r²SCAN run on HfAu2 (I4/mmm) finished: density of states at the Fermi level with spin-orbit coupling = 0.38 per eV per atom
r2SCAN+rVV10 run on monoclinic YZrTe₄ (P2/m) finished: free-carrier plasma energy without interband screening = 3.06 eV, smallest principal Drude plasma energy ħω_p = 2.56 eV, lowest plasmon energy = 16.43 eV, solar absorptance of an opaque sample = 62 %, T_vis of a 10 nm film = 42 %, hyperbolic window width = 0.00 eV
r²SCAN run on rhombohedral Sc₂CuAl₃ (R-3m) finished: average Bader volume of Sc = 12.4 Å^3, average Bader volume of Cu = 22.1 Å^3, average Bader volume of Al = 18.5 Å^3
r²SCAN run on tetragonal NiPt₉Cu₂ (P4/mmm) finished: average Bader volume of Ni = 9.8 Å^3, average Bader volume of Pt = 15.9 Å^3, average Bader volume of Cu = 9.9 Å^3